O3 on 2×1-reconstructed Si0.5Ge0.5(100) with both atoms of each dimer capped by one H, coverage 0.82 per nm², reacted: split into O (on Si) and O2 (on Ge and Si), 1 O-O bond opened by HSE06-D3//r2SCAN+rVV10 (remark: not checked against measurements; one random arrangement of the alloy; other products may be lower) => reactive adsorption energy from the gas (negative if exothermic) -7.50 eV
F2/β-Si3N4(0001) with 6.0 OH and 6.0 NH per nm², coverage 0.67 per nm², reacted: split into HF (with H from the surface, unbound) and F (on N), 1 F-F bond opened by r2SCAN+rVV10 (remark: not checked against measurements; the surface is metastable, as it has a lower form; other products may be lower) => reactive adsorption energy from the gas (negative if exothermic) -2.52 eV
acetone adsorbed on Si(100)-(2×1), with one OH and one H on each dimer, and every OH on the same side of the row, coverage 0.85 per nm², reacted: C3H7O (with H from the surface, on Si) by ωB97M-V//r2SCAN+rVV10 (remark: not checked against measurements; other products may be lower) => reactive adsorption energy from the gas (negative if exothermic) -1.74 eV
W(CO)6 adsorbed on clean Ge(100)-(2×2), primitive cell, buckled dimers, coverage 0.78 per nm², reacted: split into WC5O5 (on Ge) and CO (on Ge), 1 W-C bond opened by ωB97M-V//r2SCAN+rVV10 (remark: the same calculation in r2SCAN+rVV10 missed its lab check; other products may be lower) => reactive adsorption energy from the gas (negative if exothermic) -1.16 eV
CF2 adsorbed on hydroxylated wurtzite ZnO(0001), with 5.6 bridging OH per nm², coverage 0.92 per nm², reacted: split into CF (on O and Zn) and F (on Zn), 1 C-F bond opened by RPBE-D3//r2SCAN+rVV10 (remark: not checked against measurements; the slab has an unscreened polarization field; other products may be lower) => reactive adsorption energy from the gas (negative if exothermic) -3.57 eV
Hf(NEt2)4 adsorbed on amorphous SiO2 with 4.1 OH per nm², coverage 0.34 per nm², reacted: HfC16H41N4 (with H from the surface, on O) by HSE06-D3//r2SCAN+rVV10 (remark: the same calculation in r2SCAN+rVV10 missed its lab check; one small patch, and a learned potential made the glass; the surface is metastable, as it has a lower form; other products may be lower) => reactive adsorption energy from the gas (negative if exothermic) -2.42 eV
ZnEt2 adsorbed on chlorinated rutile TiO2(110), with 2.6 terminal Cl and 2.6 bridging Cl per nm², coverage 0.87 per nm², reacted: split into Zn (on Cl and O) and C4H10 (unbound), 2 Zn-C bonds opened and 1 C-C bond formed by r2SCAN+rVV10 (remark: not checked against measurements; electrons probably enter the slab's conduction band, so it's sensitive to the cell and method; depends on the slab's thickness; other products may be lower) => reactive adsorption energy from the gas (negative if exothermic) -3.07 eV
GeH4/Co(0001), clean surface, coverage 1.19 per nm², reacted: split into GeH (on Co) and 3 × H (on Co), 3 Ge-H bonds opened by RPBE (remark: the same calculation in r2SCAN+rVV10 missed its lab check) => reactive adsorption energy from the gas (negative if exothermic) -1.91 eV
F2 on unpassivated MgO(100), coverage 0.71 per nm², reacted: split into 2 × F (on Mg), 1 F-F bond opened by HSE06-D3//r2SCAN+rVV10 (remark: not checked against measurements) => reactive adsorption energy from the gas (negative if exothermic) -4.17 eV
SiH4 adsorbed at the bare (001) face of monoclinic HfO2, coverage 0.95 per nm², reacted: split into SiH3 (on Hf and O) and H (on Hf), 1 Si-H bond opened by RPBE-D3//r2SCAN+rVV10 (remark: not checked against measurements; the surface is metastable, as it has a lower form; other products may be lower) => reactive adsorption energy from the gas (negative if exothermic) -1.33 eV
SiH2Cl2 adsorbed on bare Ru(0001), coverage 0.99 per nm², reacted: split into SiCl2 (on Ru) and 2 × H (on Ru), 2 Si-H bonds opened by rev-vdW-DF2 (remark: the same calculation in r2SCAN+rVV10 missed its lab check) => reactive adsorption energy from the gas (negative if exothermic) -3.21 eV
SiHCl3 on unpassivated TiN(100), coverage 0.86 per nm², reacted: split into SiHCl2 (on Ti) and Cl (on Ti), 1 Si-Cl bond opened by rev-vdW-DF2 (remark: the same calculation in r2SCAN+rVV10 missed its lab check; other products may be lower) => reactive adsorption energy from the gas (negative if exothermic) -2.17 eV
SiMe2(NMe2)2 adsorbed on bare β-Ga2O3(010), coverage 0.73 per nm², reacted: split into SiC4H12N (on Ga and O) and C2H6N (on Ga), 1 Si-N bond opened by r2SCAN+rVV10 (remark: not checked against measurements; the surface is metastable, as it has a lower form; other products may be lower) => reactive adsorption energy from the gas (negative if exothermic) -4.16 eV
ClF3 adsorbed on bare AlN(10-10), coverage 1.08 per nm², reacted: split into Cl (on N) and 3 × F (on Al), 3 Cl-F bonds opened by ωB97M-V//r2SCAN+rVV10 (remark: not checked against measurements) => reactive adsorption energy from the gas (negative if exothermic) -11.29 eV
SiF4 adsorbed at the bare (-111) face of monoclinic ZrO2, coverage 0.75 per nm², reacted: split into SiF3 (on O and Zr) and F (on Zr), 1 Si-F bond opened by RPBE-D3//r2SCAN+rVV10 (remark: not checked against measurements; other products may be lower) => reactive adsorption energy from the gas (negative if exothermic) -1.65 eV
Cl2/Rh(111), clean surface, coverage 1.01 per nm², reacted: split into 2 × Cl (on Rh), 1 Cl-Cl bond opened by r2SCAN+rVV10 (remark: this method missed its lab check) => reactive adsorption energy from the gas (negative if exothermic) -4.85 eV